Task: estimate the optPBE-vdW result for rhodium on the cobalt site (RhCo) in Heusler MnCo₂Sn (1/16 substitution) (remark: doubtful: the average over energy may be far from the value at the Fermi level itself, and can even change the other way).
Answer: spin polarisation near the Fermi level 53.22 %

Task: estimate the r2SCAN+rVV10+SOC result for a neutral aluminum vacancy (VAl) in tetragonal MgHfAl₂ (P4/mmm) (32-site supercell, all Δμ = 0 relative to the elemental phases) (remark: doubtful).
Answer: formation energy 2.1 eV

Q: What does r2SCAN meta-GGA give for a neutral aluminum-on-iron antisite defect (AlFe) (14-fold site) in hexagonal Fe₆Al₂B (P6̄2m) (supercell size: 27 atoms)?
A: The density of states within about 0.4 eV of the Fermi level is 0.486 states/eV per atom, the spin polarisation near the Fermi level is -56.86 %, the net spin moment of the cell is 40.02 μB and the largest spin moment on one atom is 2.641 μB.

Task: estimate the HSE06 hybrid DFT result for indium on the cadmium site (InCd) in tetragonal MgCdHgTe₃ (P4̄m2) (1/4 substitution).
Answer: computed widest gap near the Fermi level 1.022 eV and computed gap between filled and empty levels 0.000 eV

Q: What does r2SCAN meta-GGA give for the neutral lithium interstitial (Liᵢ) in α-OsP₄ (supercell size: 30 atoms)?
A: The computed widest gap near the Fermi level is 0.632 eV and the computed gap between filled and empty levels is 0.000 eV.
In experiments on undoped OsP4 (r, CdP4 type, P21/c), the band gap is 0.4 eV (powder, 300 to 500 K, thermal gap, twice the resistivity activation energy, resistivity vs temperature).

Task: estimate the r2SCAN meta-GGA result for trigonal LaIrSbO₆ (P312).
Answer: formation energy -2.0 eV/atom

Q: What does r2SCAN meta-GGA give for magnesium on the silicon site (MgSi) in hexagonal SiO₂ (P6₃22) (x_Mg = 25%)?
A: The computed widest gap near the Fermi level is 5.259 eV and the computed gap between filled and empty levels is 0.000 eV.
When undoped SiO2 (phase not stated) is measured, the band gap is 9.0 eV (300 K).

Task: estimate the BLYP result for the (100) face of tetragonal SrRhCoSi₂ (I4̄m2) (6.0 Å thick film) (remark: doubtful: it includes the strain energy of another functional's geometry).
Answer: surface energy 1.1 J/m2